First-principles data

crystal  case  functional  remark  result
GeH(GeH3)2–H + HF reaction in water (Ge–H cleavage, germanium cluster model)  1 further explicit water, etchant at 1 mol/L, direct path with no adduct  ωB97M-V/SMD//B3LYP-D4  this method missed its lab check  Gibbs energy change ΔG for forming the prereaction complex from the separated reactants at 25 °C 26.1 kJ mol⁻¹; Gibbs free energy of activation for Ge–F bond formation, Ge–H bond cleavage and H transfer at 25 °C relative to the separated reactants 159.8 kJ mol⁻¹; Gibbs free energy of the product complex relative to the separated reactants at 25 °C 8.3 kJ mol⁻¹
aqueous cleavage of the Si-O bond of SiF-O at a corner of the cube Si8O12, whose other corners bear H (a cluster model of SiO2) by H3PO4  3 additional explicit water molecules, 1 M etchant, associative mechanism  PBE0-D3(BJ)/SMD//B3LYP-D4  this method missed its lab check  Gibbs energy change ΔG for forming the prereaction complex from the separated reactants at 25 °C 26.0 kJ mol⁻¹; Gibbs energy of activation Δ‡G for TS1 measured from the isolated reactants (formation of the Si-O bond, 25 °C) 57.8 kJ mol⁻¹; ΔG(INT) vs. separated reactants (adduct, 25 °C) 31.1 kJ mol⁻¹; Gibbs free energy ΔG at 25 °C of the second transition state, in which the Si–O bond breaks and H is transferred, referenced to infinitely separated reactants 70.7 kJ mol⁻¹; Gibbs free energy of the product complex relative to the separated reactants at 25 °C 12.3 kJ mol⁻¹
aqueous cleavage of the Si-O bond of Si(OH)2(O⁻)-OSiH3 (a cluster model of SiO2 in an alkali) by OH⁻  3 additional explicit water molecules, 1 M etchant, associative mechanism  r2SCAN-D4/SMD//B3LYP-D4  this method missed its lab check; continuum solvation is poor at so high a charge  Gibbs energy change ΔG for forming the prereaction complex from the separated reactants at 25 °C -8.1 kJ mol⁻¹; Gibbs energy of activation Δ‡G for TS1 measured from the isolated reactants (formation of the Si-O bond, 25 °C) 47.8 kJ mol⁻¹; ΔG(INT) vs. separated reactants (adduct, 25 °C) 33.1 kJ mol⁻¹; Gibbs free energy change ΔG on going from the separated reactants to the second TS (Si–O scission) at 25 °C 35.9 kJ mol⁻¹; Gibbs free energy of the product complex relative to the separated reactants at 25 °C -18.5 kJ mol⁻¹
the aqueous oxidation of the Si-H bond of Si(SiH3)3-H (a cluster model of silicon) by peracetic acid with HF  3 further explicit waters, etchant at 1 mol/L, its parts already together, one-step oxidation  LC-ωPBE-D3(BJ)/SMD//B3LYP-D4  this method missed its lab check  Gibbs energy change ΔG for forming the prereaction complex from the separated reactants at 25 °C 17.7 kJ mol⁻¹; transition-state free energy at 25 °C referenced to infinitely separated reactants (Si–O and H–O bonds formed, Si–H and O–O bonds broken, 4 H transferred) 157.0 kJ mol⁻¹; Gibbs free energy of the product complex relative to the separated reactants at 25 °C -381.5 kJ mol⁻¹